Relaxed structures from a DFT study of Cp adsorbed on Si-terminated MnP-type RhSi(011) (axes b < a < c) precovered with 12.6 Si per nm²

They can include metastable forms and reference structures, such as a clean host or a free molecule. Learned potentials proposed many of the starting structures, and made any amorphous part.

A slab (C5H5Rh48Si68), relaxed in rev-vdW-DF2 with the first 48 atoms held:
126
Lattice="13.2151 0 0 -5.5688 11.9845 0 0 0 25" pbc="T T F"
Si 12.645 1.027 6
Si 5.431 1.414 6
Si 7.949 4.023 6
Si 0.735 4.41 6
Si 3.253 7.019 6
Si 9.255 7.406 6
Si -1.443 10.016 6
Si 4.559 10.403 6
Rh 10.353 0.718 6.726
Rh 1.421 2.201 6.726
Rh 5.657 3.714 6.726
Rh 9.94 5.197 6.726
Rh 0.961 6.71 6.726
Rh 5.244 8.194 6.726
Rh -3.735 9.707 6.726
Rh 0.548 11.19 6.726
Rh 3.475 0.243 6.992
Rh 7.711 1.756 6.992
Rh -1.221 3.239 6.992
Rh 3.015 4.752 6.992
Rh 7.298 6.235 6.992
Rh -1.681 7.748 6.992
Rh 2.602 9.231 6.992
Rh 6.838 10.744 6.992
Si 3.701 2.543 7.718
Si 9.702 2.93 7.718
Si -0.995 5.539 7.718
Si 5.006 5.926 7.718
Si 7.524 8.535 7.718
Si 0.31 8.922 7.718
Si 2.828 11.531 7.718
Si -4.386 11.918 7.718
Si 0.161 2.173 8.795
Si 6.162 2.559 8.795
Si 8.68 5.169 8.795
Si 1.466 5.556 8.795
Si 3.984 8.165 8.795
Si -3.23 8.552 8.795
Si -0.712 11.161 8.795
Si 5.289 11.548 8.795
Rh 6.848 0.35 9.521
Rh 11.084 1.863 9.521
Rh 2.152 3.346 9.521
Rh 6.388 4.859 9.521
Rh -2.544 6.343 9.521
Rh 1.692 7.856 9.521
Rh 5.975 9.339 9.521
Rh -3.004 10.852 9.521
Rh 3.354 10.398 9.737
Rh 4.205 1.394 9.791
Rh 8.454 2.923 9.813
Rh -0.467 4.412 9.787
Rh 3.766 5.917 9.843
Rh 8.052 7.404 9.779
Rh -0.952 8.91 9.778
Rh 7.584 11.928 9.755
Si 1.06 10.084 10.439
Si 9.108 0.703 10.548
Si 1.928 1.066 10.547
Si 4.451 3.678 10.521
Si 10.459 4.077 10.497
Si -0.294 6.722 10.507
Si 5.785 7.058 10.531
Si 8.254 9.713 10.457
Si 4.756 9.385 11.547
Si 5.604 0.387 11.58
Si 11.62 0.803 11.582
Si 0.94 3.366 11.582
Si 9.443 6.366 11.613
Si 2.24 6.737 11.572
Si -2.469 9.747 11.601
Si 6.922 3.784 11.654
Rh 2.464 9.092 12.176
Rh 6.794 10.605 12.235
Rh 7.146 6.106 12.349
Rh 3.314 0.081 12.402
Rh 7.615 1.551 12.396
Rh -1.322 3.123 12.352
Rh 2.923 4.535 12.404
Rh -1.76 7.543 12.422
Rh 8.743 8.537 12.527
Rh -0.215 10.04 12.452
Rh 4.95 2.555 12.627
Rh 9.188 4.039 12.552
Rh 0.31 5.596 12.568
Rh 4.1 11.527 12.639
Rh 0.672 1.118 12.665
Rh 4.459 7.081 12.689
Si 1.698 11.291 13.225
Si 5.229 4.813 13.339
Si -2.075 5.333 13.271
Si 0.589 7.919 13.328
Si 6.405 8.38 13.265
Si -4.125 10.825 13.253
Si 9.954 1.789 13.446
Si 2.612 2.347 13.426
Si 2.863 7.971 14.342
Si 12.165 1.912 14.438
Si 1.724 4.841 14.399
Si 5.62 10.338 14.393
Si 6.403 1.473 14.528
Si -0.461 4.096 14.732
Si -1.959 11.272 14.688
Si 7.71 6.733 14.785
Si 3.281 10.247 14.754
Si 7.402 11.753 14.771
Si 9.069 4.844 14.862
Si 5.407 6.421 14.948
Si -1.914 7.706 14.886
Si 8.427 2.599 15.02
Si 9.134 8.573 14.983
Si -0.337 9.574 14.99
Si 4.087 1.568 15.114
Si -2.065 5.497 15.841
Si 1.341 11.24 15.756
Si -3.987 10.732 15.892
C 2.861 7.059 16.034
C 2.118 5.703 16.079
H 1.098 5.84 16.487
C 4.3 6.745 16.503
H 2.376 7.754 16.745
C 2.972 4.859 16.985
H 4.761 7.561 17.083
C 4.156 5.442 17.236
H 2.658 3.883 17.357
H 4.956 5.007 17.837

A slab (C5H5Rh48Si68), relaxed in rev-vdW-DF2 with the first 48 atoms held:
126
Lattice="13.2151 0 0 -5.5688 11.9845 0 0 0 25" pbc="T T F"
Si 12.645 1.027 6
Si 5.431 1.414 6
Si 7.949 4.023 6
Si 0.735 4.41 6
Si 3.253 7.019 6
Si 9.255 7.406 6
Si -1.443 10.016 6
Si 4.559 10.403 6
Rh 10.353 0.718 6.726
Rh 1.421 2.201 6.726
Rh 5.657 3.714 6.726
Rh 9.94 5.197 6.726
Rh 0.961 6.71 6.726
Rh 5.244 8.194 6.726
Rh -3.735 9.707 6.726
Rh 0.548 11.19 6.726
Rh 3.475 0.243 6.992
Rh 7.711 1.756 6.992
Rh -1.221 3.239 6.992
Rh 3.015 4.752 6.992
Rh 7.298 6.235 6.992
Rh -1.681 7.748 6.992
Rh 2.602 9.231 6.992
Rh 6.838 10.744 6.992
Si 3.701 2.543 7.718
Si 9.702 2.93 7.718
Si -0.995 5.539 7.718
Si 5.006 5.926 7.718
Si 7.524 8.535 7.718
Si 0.31 8.922 7.718
Si 2.828 11.531 7.718
Si -4.386 11.918 7.718
Si 0.161 2.173 8.795
Si 6.162 2.559 8.795
Si 8.68 5.169 8.795
Si 1.466 5.556 8.795
Si 3.984 8.165 8.795
Si -3.23 8.552 8.795
Si -0.712 11.161 8.795
Si 5.289 11.548 8.795
Rh 6.848 0.35 9.521
Rh 11.084 1.863 9.521
Rh 2.152 3.346 9.521
Rh 6.388 4.859 9.521
Rh -2.544 6.343 9.521
Rh 1.692 7.856 9.521
Rh 5.975 9.339 9.521
Rh -3.004 10.852 9.521
Rh 4.217 1.399 9.79
Rh 8.44 2.913 9.84
Rh -0.477 4.399 9.774
Rh 3.767 5.926 9.789
Rh 8.056 7.404 9.78
Rh -0.94 8.911 9.799
Rh 3.336 10.386 9.777
Rh 7.587 11.93 9.76
Si 1.942 1.077 10.529
Si 4.442 3.697 10.506
Si 10.448 4.086 10.467
Si -0.272 6.695 10.541
Si 5.808 7.051 10.464
Si 8.256 9.716 10.46
Si 1.062 10.076 10.497
Si 9.074 0.699 10.584
Si 4.745 9.385 11.543
Si 5.646 0.438 11.619
Si 11.625 0.79 11.561
Si 0.938 3.39 11.593
Si 9.414 6.369 11.596
Si 2.227 6.784 11.563
Si -2.466 9.783 11.597
Si 6.895 3.751 11.682
Rh 6.783 10.603 12.242
Rh -1.361 3.126 12.309
Rh 2.898 4.587 12.319
Rh 3.314 0.153 12.426
Rh 7.153 6.102 12.409
Rh -1.779 7.541 12.391
Rh 2.488 9.076 12.4
Rh 9.168 4.042 12.519
Rh 4.498 7.045 12.485
Rh 8.757 8.556 12.525
Rh -0.231 10.092 12.513
Rh 0.653 1.136 12.618
Rh 7.621 1.544 12.562
Rh 4.889 2.579 12.632
Rh 0.296 5.612 12.693
Rh 4.129 11.532 12.658
Si 6.417 8.36 13.207
Si -4.117 10.859 13.24
Si 5.197 4.814 13.301
Si -2.151 5.351 13.262
Si 0.526 7.949 13.282
Si 1.753 11.241 13.305
Si 10.037 1.82 13.411
Si 2.547 2.473 13.472
Si -0.846 2.048 14.399
Si 2.05 5.431 14.364
Si 5.653 10.332 14.395
Si 3.161 7.595 14.492
Si -1.774 11.085 14.559
Si 4.591 1.297 14.726
Si -0.49 4.336 14.681
Si 3.342 9.922 14.727
Si 8.907 4.889 14.785
Si 7.426 11.808 14.784
Si 6.857 1.077 14.911
Si 5.262 6.459 14.93
Si 7.608 6.837 14.867
Si -2.022 7.673 14.86
Si 9.082 8.637 14.995
Si 8.623 2.594 15.077
Si -0.226 9.329 15.087
C 2.35 2.772 15.428
H 1.437 2.247 15.749
Si -2.235 5.497 15.821
C 2.317 4.263 15.903
Si -3.877 10.794 15.854
Si 1.579 10.886 15.948
C 3.593 2.146 16.121
H 1.441 4.455 16.557
C 3.571 4.426 16.709
H 3.31 1.347 16.834
C 4.261 3.281 16.823
H 3.826 5.364 17.206
H 5.186 3.159 17.39
